DFT results

| compound | symmetry | case | theory | bulk modulus [GPa] | observed |
|---|---|---|---|---|---|
| PbTiO3 | P4mm | at 4 GPa | DFT (PBEsol) | 145 | PbTiO3 (P4mm) at ambient pressure: bulk modulus = 81.56 GPa |